Simulation summary

HSE06 gives the (10-10) surface of Nb3V3Pt2 (R32) (4.0 Å film) a density of states within about 0.2 eV of the Fermi level of 0.564 states/eV per atom.

r2SCAN+SOC predicts that the neutral Sr self-interstitial in Sr3Rh2Zn (R-3c) (24-atom supercell) (remark: doubtful: the average over energy may be far from the value at the Fermi level itself, and can even change the other way) has a density of states within about 0.4 eV of the Fermi level of 0.460 states/eV per atom.